Calculated properties

According to PBE0-D3(BJ), the gas-phase reaction BiH2(hmds) → BiH + SiMe3(NHSiMe3) (hmds: bis(trimethylsilyl)amido) has an absolute wavenumber of the transition state's imaginary normal mode of 1419 cm⁻¹, a transition-state Bi-H bond length (bond being broken) of 1.853 Å, a transition-state Bi-N bond length (bond being broken) of 2.350 Å and an internuclear distance of the partially formed N-H bond in the activated complex of 1.542 Å.
According to r²SCAN+rVV10, the band of the antisymmetric N-H stretch of hydrogen-bonded NH2 bonded to Si (one mode per cell) at the reacting site after the step N-H* + Hf(NEtMe)4 → N-Hf(NEtMe)3* + HNEtMe on β-phase Si3N4 (0001) surface with areal densities of 6.0 NH2/nm² and 6.0 NH/nm² (supercell cross-section 1.5 nm²) (remark: such values missed their lab check in r2SCAN+rVV10; the product may have lower forms) has a harmonic normal-mode frequency of 3567 cm⁻¹ and a harmonic wavenumber after deuteration (H → D) of 2621 cm⁻¹.